Calculated properties

According to r2SCAN, WRuRhPt (Pmmm) has a reflectivity at 450 nm of 66 %, a reflectivity at 550 nm of 67 %, a reflectivity at 633 nm of 67 % and a reflectivity at 650 nm of 67 %.
At the r2SCAN level, SrCoGa6 (P4/mmm) shows a reflectivity at 450 nm of 55 %, a reflectivity at 550 nm of 54 %, a reflectivity at 633 nm of 52 % and a reflectivity at 650 nm of 52 %.
According to r2SCAN+rVV10, Ca2IrZn (R3m, #160) has a reflectivity at 450 nm of 54 %, a reflectivity at 550 nm of 51 %, a reflectivity at 633 nm of 51 % and a reflectivity at 650 nm of 51 %.
At the r2SCAN+rVV10 level, BaCuBi2 (P4/nmm, #129) shows a reflectivity at 450 nm of 39 %, a reflectivity at 550 nm of 27 %, a reflectivity at 633 nm of 39 % and a reflectivity at 650 nm of 44 %.
At the r2SCAN level, PaNi2H6 (P6/mmm, #191) shows a reflectivity at 450 nm of 39 %, a reflectivity at 550 nm of 40 %, a reflectivity at 633 nm of 38 % and a reflectivity at 650 nm of 37 %.
At the r2SCAN level, CaZn3 (Cmcm, #63) shows a reflectivity at 450 nm of 60 %, a reflectivity at 550 nm of 61 %, a reflectivity at 633 nm of 62 % and a reflectivity at 650 nm of 62 %.
According to r2SCAN, FeCo5Al4 (P4/mmm, #123) has a reflectivity at 450 nm of 50 %, a reflectivity at 550 nm of 52 %, a reflectivity at 633 nm of 51 % and a reflectivity at 650 nm of 51 %.
At the r2SCAN level, Sc4HfPt5 (P4/mmm) shows a reflectivity at 450 nm of 13 %, a reflectivity at 550 nm of 53 %, a reflectivity at 633 nm of 63 % and a reflectivity at 650 nm of 64 %.
At the r2SCAN level, Y3Ni3Al8 (C2/m, #12) shows a reflectivity at 450 nm of 52 %, a reflectivity at 550 nm of 52 %, a reflectivity at 633 nm of 55 % and a reflectivity at 650 nm of 55 %.
According to r2SCAN+rVV10, ZrTeS (Pm, #6) has a reflectivity at 450 nm of 34 %, a reflectivity at 550 nm of 38 %, a reflectivity at 633 nm of 36 % and a reflectivity at 650 nm of 37 %.
At the r2SCAN+rVV10 level, Nb2MoSe6 (C2/m, #12) shows a reflectivity at 450 nm of 34 %, a reflectivity at 550 nm of 40 %, a reflectivity at 633 nm of 40 % and a reflectivity at 650 nm of 40 %.
At the r2SCAN level, MgAg2Ga2 (I4/mmm, #139) shows a reflectivity at 450 nm of 77 %, a reflectivity at 550 nm of 74 %, a reflectivity at 633 nm of 77 % and a reflectivity at 650 nm of 77 %.